Simulation summary

a ZrHfAsP(11-20) slab (space group P-3m1) (7.4 Å film) was studied in HSE06, where its workfunction equals 3.98 eV.

Within HSE06, a La3CSb(10-10) slab (space group P63/mmc) (18.1 Å film) is found to have a workfunction of 3.00 eV.

an InTi4C2P(11-20) slab (space group P-6m2) (6.2 Å film) was studied in HSE06, where its workfunction equals 3.68 eV.

In_Bi in a sheet of BiPd5Se2 (1 in 4) was studied in r²SCAN, where its workfunction equals 4.94 eV.

Within EV93, the (010) surface of Sr4Ag (space group Fdd2) (3.8 Å film) is found to have a workfunction of 2.29 eV.

an AlGa2Mn3(100) slab (space group Cmmm) (7.6 Å film) was studied in LDA, where its workfunction equals 4.45 eV.

The (010) surface of PdAu4Al (space group Amm2) (8.0 Å film) was studied in LDA, where its workfunction equals 5.05 eV.

Within r²SCAN, a film, in (110) orientation, of Co2NbMg (about 9 Å thick, with Rh for the outermost Co) is found to have a workfunction of 4.28 eV.

Within LDA, an Al6CuCo5(010) slab (space group Cmmm) (18.2 Å film) is found to have a workfunction of 4.77 eV.

Within r²SCAN, the (10-10) surface of Zr3Pt2AuAl3 (space group P-62m) (17.7 Å film) is found to have a workfunction of 3.62 eV.

Within r²SCAN+SOC, a GaBa5(110) slab (space group P4/mmm) (11.7 Å film) is found to have a workfunction of 2.32 eV.

Within rev-vdW-DF2+U, a rutile-type chromium(IV) oxide(100) slab (11.0 Å film) is found to have a workfunction of 7.03 eV.

Within PBEsol, a Be2RaP2(100) slab (space group I4/mmm) (5.6 Å film) is found to have a workfunction of 3.83 eV.

a ZnPt3Ti2(100) slab (space group C2/m) (4.1 Å film) was studied in LDA, where its workfunction equals 4.03 eV.

Within r²SCAN+D3(BJ)-ATM, an Al4Rh3(0001) slab (space group R-3m) (13.4 Å film) is found to have a workfunction of 4.49 eV.

Within r²SCAN+D3(BJ), the (100) surface of Sr2MgIn2 (space group P4/mbm) (7.9 Å film) is found to have a workfunction of 2.60 eV.